First-principles data

HSE06 ΔSCF on r2SCAN+rVV10 geometries gives an Al atom (bonded to O and 2 C, and to O of the surface) of intact adsorbed AlMe2(OiPr) on bare α-quartz SiO2(0001), closed by siloxane bridges (coverage 0.70 per nm²) (remark: its lab check passed, but had no case like this; its calibration, in a metal, may not carry over) an E_B(Al 2p3/2) (adsorbate-free surface E_vac = 0, calibrated to one experimental line) of 79.34 eV.